DFT results

## CsCl-type RuSi [Pm-3m]
DFT (PBE) results
ΔEf: -0.6 eV per atom
experimental value: RuSi (phase not stated): formation enthalpy -67 kJ/mol, or -0.347 eV/atom (298 K)

## Zr2Ta3N5 (zirconium tantalum nitride) [I4/mmm]
DFT (PBEsol) results
ΔEf: -1.4 eV per atom

## BaSr2Mn10O17 (barium strontium manganese oxide) [R-3m]
PBE+U results
ΔEf: -2.2 eV per atom

## Nb3AsP2 [Cm], Cm order with 25% unlike pairs
DFT (PBE) results
ΔEf: -0.9 eV per atom

## intermetallic RuRhAgAl [F-43m]
SevenNet-0 (machine-learned potential) results
ΔEf: -0.1 eV per atom

## MnZn4Se5 [R3m]
DFT (PBE) results
remark: doubtful: it includes the strain energy of another functional's geometry
ΔEf: -0.6 eV per atom

## Ti4MoC2N3 [R3m]
TPSS results
remark: doubtful: it includes the strain energy of another functional's geometry
ΔEf: -1.3 eV per atom

## Ba2MnMoSe6 (barium manganese molybdenum selenide) [I4/m]
DFT-LDA results
remark: not the ground state; doubtful: it includes the strain energy of another functional's geometry
ΔEf: -0.9 eV per atom